Calculated properties

BEEF-vdW on rev-vdW-DF2 geometries predicts that an ordered monolayer of the sulfonic acid C8H18O3S (R-SO3H → RSO3* + H*, R = octyl, H* on a surface anion) on pristine (10-10) surface of wurtzite ZnO (2-molecule cell, 3.98 molecules/nm²) (remark: this kind of calculation missed its lab check; such changes were mostly too negative) has a vacuum level shift ΔE_vac on coating, excluding band bending of 0.03 eV.
optB88-vdW on rev-vdW-DF2 geometries predicts that an ordered monolayer of the phosphonic acid C7H9O3P (R-PO(OH)2 → RPO3H* + H*, R = benzyl, H* on a surface anion) on clean TiO2 anatase (101) (2-molecule cell, 3.45 molecules/nm²) (remark: this kind of calculation missed its lab check; such changes were mostly too negative) has a vacuum level shift ΔE_vac on coating, excluding band bending of -1.09 eV.
optB88-vdW on rev-vdW-DF2 geometries gives an ordered monolayer of the carboxylic acid C19H38O2 (R-COOH → RCOO* + H*, R = octadecyl, H* on a surface anion) on bare tetragonal SrTiO3(001), SrO-ended (1-molecule cell, 3.3 molecules/nm²) (remark: this kind of calculation missed its lab check; such changes were mostly too negative) a vacuum level shift ΔE_vac on coating, excluding band bending of 1.52 eV.
optB88-vdW on rev-vdW-DF2 geometries gives an ordered monolayer of the phosphonic acid C12H11O3P (R-PO(OH)2 → RPO3H* + ½ H2, R = biphenyl-4-yl) on bare Ir(111) surface (2-molecule cell, 4.49 molecules/nm²) (remark: this kind of calculation missed its lab check; such changes were mostly too negative; noisy by about 0.05 eV) a work function shift relative to the uncoated surface of -2.73 eV.
r2SCAN+rVV10 on rev-vdW-DF2 geometries predicts that an ordered monolayer of the thiol C11H24OS (R-SH → RS* + ½ H2, R = 11-hydroxyundecyl) on bare Ni(111) surface (2-molecule cell, 5.5 molecules/nm²) (remark: this kind of calculation missed its lab check; such changes were mostly too negative) has a work function shift relative to the uncoated surface of -1.87 eV.
r2SCAN+rVV10 on rev-vdW-DF2 geometries gives an ordered monolayer of the carboxylic acid C3H6O2 (R-COOH → RCOO* + H*, R = ethyl, H* on a surface anion) on bare rutile SnO2(110) (2-molecule cell, 3.11 molecules/nm²) (remark: this kind of calculation missed its lab check; sensitive to the slab's thickness; such changes were mostly too negative) a vacuum level shift ΔE_vac on coating, excluding band bending of -2.01 eV.
r2SCAN+rVV10 on rev-vdW-DF2 geometries gives an ordered monolayer of the silanetriol C12H28O3Si (O-H* + R-Si(OH)3 → O-Si(OH)2R* + H2O, R = dodecyl) on hydroxylated α-Al2O3(1-102) with 4.1 terminal and 4.1 bridging OH per nm² (1-molecule cell, 4.11 molecules/nm²) (remark: this kind of calculation missed its lab check; such changes were mostly too negative; the silanes aren't cross-linked; protons moved, so the layer isn't quite the equation's product) a vacuum level shift ΔE_vac on coating, excluding band bending of 1.10 eV.
r2SCAN+rVV10 on rev-vdW-DF2 geometries gives an ordered monolayer of the alkene C13H26O (Ge-H* + R-CH=CH2 → Ge-CH2CH2R*, R = 11-hydroxyundecyl) on H:Ge(100)-(2×1) with one Ge–H bond per dimer atom (1-molecule cell, 3.13 molecules/nm²) (remark: this kind of calculation missed its lab check; such changes were mostly too negative) a vacuum level shift ΔE_vac on coating, excluding band bending of -0.23 eV.
optB88-vdW on rev-vdW-DF2 geometries gives an ordered monolayer of the phosphonic acid C11H23O3P (R-PO(OH)2 → RPO3H* + H*, R = undec-10-enyl, H* on a surface anion) on bare monoclinic ZrO2(-111) (4.51 molecules per nm², 2 per cell) (remark: this kind of calculation missed its lab check; such changes were mostly too negative; a proton has passed between the heads, so the equation gives their average form) a vacuum level shift ΔE_vac on coating, excluding band bending of -0.79 eV.
optB88-vdW on rev-vdW-DF2 geometries predicts that an ordered monolayer of the amine C6H7N (R-NH2 → RNH2*, R = phenyl) on bare Mo(110) surface (2-molecule cell, 4.09 molecules/nm²) (remark: this kind of calculation missed its lab check; such changes were mostly too negative; noisy by about 0.05 eV) has a work function shift relative to the uncoated surface of -2.11 eV.
r2SCAN+rVV10 on rev-vdW-DF2 geometries predicts that an ordered monolayer of the alkyne C8H6 (R-C≡CH → RCC* + ½ H2, R = phenyl) on bare Co(0001) surface (1-molecule cell, 3.17 molecules/nm²) (remark: this kind of calculation missed its lab check; such changes were mostly too negative) has a work function shift relative to the uncoated surface of -1.31 eV.
r2SCAN+rVV10 on rev-vdW-DF2 geometries gives an ordered monolayer of the thiol C12H26S (R-SH → RS* + H*, R = dodecyl, H* on a surface anion) on clean (110) facet of RuO2 (2-molecule cell, 5.1 molecules/nm²) (remark: this kind of calculation missed its lab check; r2SCAN+rVV10's magnetism here may be an artefact; such changes were mostly too negative; a packing that reacted further is lower, so the layer may not last; without spin, though the layer may be magnetic) a work function shift relative to the uncoated surface of -2.14 eV.
r2SCAN+rVV10 on rev-vdW-DF2 geometries predicts that an ordered monolayer of the thiol C11H24OS (R-SH → RS* + ½ H2, R = 11-hydroxyundecyl) on bare Ta(110) surface (2-molecule cell, 3.72 molecules/nm²) (remark: this kind of calculation missed its lab check; such changes were mostly too negative) has a work function shift relative to the uncoated surface of -2.20 eV.
r2SCAN+rVV10 on rev-vdW-DF2 geometries gives an ordered monolayer of the phosphonic acid C6H7O3P (R-PO(OH)2 → RPO3H* + ½ H2, R = phenyl) on clean (110) facet of RuAl (2-molecule cell, 3.19 molecules/nm²) (remark: this kind of calculation missed its lab check; r2SCAN+rVV10's magnetism here may be an artefact; such changes were mostly too negative; a ring has leant over, and binds through its carbons) a work function shift relative to the uncoated surface of -0.28 eV.
rev-vdW-DF2 gives an ordered monolayer of the phosphonic acid C4H11O3P (R-PO(OH)2 → RPO3H* + H*, R = butyl, H* on a surface anion) on clean (10-10) facet of AlN (1-molecule cell, 3.24 molecules/nm²) (remark: this kind of calculation missed its lab check; such changes were mostly too negative; protons moved, so the layer isn't quite the equation's product) a vacuum level shift ΔE_vac on coating, excluding band bending of 0.69 eV.
r2SCAN+rVV10 on rev-vdW-DF2 geometries predicts that an ordered monolayer of the alcohol C8H18O (R-OH → RO* + ½ H2, R = octyl) on bare Cu(100) surface (2-molecule cell, 5.26 molecules/nm²) (remark: this kind of calculation missed its lab check; such changes were mostly too negative) has a work function shift relative to the uncoated surface of -1.31 eV.
r2SCAN+rVV10 on rev-vdW-DF2 geometries predicts that an ordered monolayer of the carboxylic acid C13H10O2 (R-COOH → RCOO* + H*, R = biphenyl-4-yl, H* on a surface anion) on bare GaN(10-10) (2.43 molecules per nm², 2 per cell) (remark: this kind of calculation missed its lab check; such changes were mostly too negative) has a vacuum level shift ΔE_vac on coating, excluding band bending of -1.20 eV.
BEEF-vdW on rev-vdW-DF2 geometries predicts that an ordered monolayer of the alkyne C14H26 (R-C≡CH → RCC* + ½ H2, R = dodecyl) on bare Au(111) surface (1-molecule cell, 4.58 molecules/nm²) (remark: this kind of calculation missed its lab check; such changes were mostly too negative; without the herringbone reconstruction) has a work function shift relative to the uncoated surface of -2.03 eV.
r2SCAN+rVV10 on rev-vdW-DF2 geometries predicts that an ordered monolayer of the alcohol C10H5F17O (R-OH → RO* + ½ H2, R = 1H,1H,2H,2H-perfluorodecyl) on clean (100) facet of TiN (1-molecule cell, 2.8 molecules/nm²) (remark: this kind of calculation missed its lab check; such changes were mostly too negative) has a work function shift relative to the uncoated surface of 0.96 eV.
rev-vdW-DF2 gives an ordered monolayer of the thiol C6H6S (R-SH → RS* + H*, R = phenyl, H* on a surface anion) on clean β-Ga2O3 (010) surface (3-molecule cell, 4.37 molecules/nm²) (remark: this kind of calculation missed its lab check; such changes were mostly too negative) a vacuum level shift ΔE_vac on coating, excluding band bending of -1.26 eV.
BEEF-vdW on rev-vdW-DF2 geometries gives an ordered monolayer of the amine C18H39N (R-NH2 → RNH2*, R = octadecyl) on bare rutile GeO2(110) (1-molecule cell, 2.8 molecules/nm²) (remark: this kind of calculation missed its lab check; sensitive to the slab's thickness; such changes were mostly too negative) a vacuum level shift ΔE_vac on coating, excluding band bending of -2.75 eV.
rev-vdW-DF2 predicts that an ordered monolayer of the carboxylic acid C12H24O2 (R-COOH → RCOO* + ½ H2, R = undecyl) on bare Ag(111) surface (2-molecule cell, 5.56 molecules/nm²) (remark: this kind of calculation missed its lab check; such changes were mostly too negative) has a work function shift relative to the uncoated surface of -0.27 eV.
optB88-vdW on rev-vdW-DF2 geometries gives an ordered monolayer of the amine C18H39N (R-NH2 → RNH2*, R = octadecyl) on bare Rh(111) surface (1-molecule cell, 5.36 molecules/nm²) (remark: this kind of calculation missed its lab check; such changes were mostly too negative; noisy by about 0.05 eV) a work function shift relative to the uncoated surface of -3.37 eV.
r2SCAN+rVV10 on rev-vdW-DF2 geometries predicts that an ordered monolayer of the amine C12H27N (R-NH2 → RNH2*, R = dodecyl) on bare Nb(110) (3.72 molecules per nm², 2 per cell) (remark: this kind of calculation missed its lab check; such changes were mostly too negative) has a work function shift relative to the uncoated surface of -2.48 eV.
optB88-vdW on rev-vdW-DF2 geometries gives an ordered monolayer of the thiol C12H10S (R-SH → RS* + ½ H2, R = biphenyl-4-yl) on bare Al(111) surface (2-molecule cell, 4.84 molecules/nm²) (remark: this kind of calculation missed its lab check; such changes were mostly too negative; noisy by about 0.05 eV; a thicker slab binds a little more weakly) a work function shift relative to the uncoated surface of -0.66 eV.
rev-vdW-DF2 predicts that an ordered monolayer of the phosphonic acid C6H6F9O3P (R-PO(OH)2 → RPO3H* + H*, R = 1H,1H,2H,2H-perfluorohexyl, H* on a surface anion) on bare monoclinic HfO2(001) substrate (2-molecule cell, 2.53 molecules/nm²) (remark: this kind of calculation missed its lab check; such changes were mostly too negative; the surface may rebuild to a lower form; protons moved, so the layer isn't quite the equation's product; includes a rearrangement of the surface) has a vacuum level shift ΔE_vac on coating, excluding band bending of -1.11 eV.
rev-vdW-DF2 predicts that an ordered monolayer of the amine C10H6F17N (R-NH2 → RNH2*, R = 1H,1H,2H,2H-perfluorodecyl) on bare Ru(0001) surface (2-molecule cell, 3.17 molecules/nm²) (remark: this kind of calculation missed its lab check; such changes were mostly too negative) has a work function shift relative to the uncoated surface of -1.43 eV.
rev-vdW-DF2 gives an ordered monolayer of the thiol C6H6S (R-SH → RS* + ½ H2, R = phenyl) on bare TiC(100) (3.06 molecules per nm², 2 per cell) (remark: this kind of calculation missed its lab check; such changes were mostly too negative) a work function shift relative to the uncoated surface of -1.44 eV.
optB88-vdW on rev-vdW-DF2 geometries gives an ordered monolayer of the aminosilane C16H37NSi (O-H* + R-SiMe2(NMe2) → O-SiMe2R* + HNMe2, R = dodecyl) on 4H-SiC(0001), with one OH on each top Si atom (2.04 molecules per nm², 1 per cell) (remark: this kind of calculation missed its lab check; on the hexagonally stacked one of this polytype's two terraces; such changes were mostly too negative; the uncoated slab has two close forms, which differ in work function) a vacuum level shift ΔE_vac on coating, excluding band bending of 0.06 eV.
BEEF-vdW on rev-vdW-DF2 geometries predicts that an ordered monolayer of the carboxylic acid C11H5F17O2 (R-COOH → RCOO* + ½ H2, R = 1H,1H,2H,2H-perfluorodecyl) on bare ZrN(100) (3.82 molecules per nm², 2 per cell) (remark: this kind of calculation missed its lab check; such changes were mostly too negative) has a work function shift relative to the uncoated surface of 2.24 eV.
r2SCAN+rVV10 on rev-vdW-DF2 geometries predicts that an ordered monolayer of the amine C6H7N (R-NH2 → RNH2*, R = phenyl) on clean (100) facet of MgO (2-molecule cell, 3.25 molecules/nm²) (remark: this kind of calculation missed its lab check; such changes were mostly too negative) has a vacuum level shift ΔE_vac on coating, excluding band bending of -0.60 eV.